## C4H6O2 (space group Fdd2), at 8 GPa
HSE06+D3 results
maximum first-shell H–neighbour separation r_max: 1.087 angstrom
volume strain εV: -22.63 %

## Ge4SeTe3 (space group Pm), +0.8% uniaxial strain along [100]
DFT-LDA results
V/N: 24.6 Å³/atom

## ytterbium(II) chloride (space group Pnnm), keeping the YbBr2 lattice
HSE06 hybrid DFT results
remark: 4f levels left out
calculated direct gap Eg,dir: 6.219 eV
Hill shear modulus: 11.74 GPa
VRH Young's modulus: 27.15 GPa
VRH Poisson's ratio: 0.156
longitudinal sound velocity vl (polycrystalline): 2.637 km s⁻¹
polycrystalline transverse sound velocity: 1.684 km s⁻¹

## InSbTe3 (space group Cmm2)
vdW-DF2 results
remark: doubtful: it includes the strain energy of another functional's geometry
energy difference ΔE with respect to the Cmc21 ordered configuration: 19.64 meV per atom